DFT (LDA) gives Zr2Pt2Si3Ge (Pmm2) (remark: doubtful: the cell and its end members may not have kept one structure) an energy of mixing ΔE$_{mix}$ (reference states: ZrPtSi$_{2}$ and ZrPtGe$_{2}$, both in space group Pmma) of 1.500 meV/atom.